Calculated properties

## fluorinated (001)-oriented m-HfO₂ slab with 7.6 bridge-bonded F atoms per nm², surface Hf atom (bonded to 4 O and 2 F, and to F of the adsorbate; 0.9 Å below the adsorbate-free surface's top heavy atom) beside intact adsorbed MoF6, coverage 0.95 × 10¹⁴ cm⁻²
HSE06 ΔSCF on r2SCAN+rVV10 geometries results
remark: its lab check passed, but had no case like this; one of several forms of this termination; the surface is metastable, as it has a lower form; partly dissociated, with a bond stretched by over 18%; at best metastable, as a reacted form is lower; less sure for a transition metal in a compound
core-level Hf 4f7/2 binding-energy shift (relative to the substrate's own line): 0.31 eV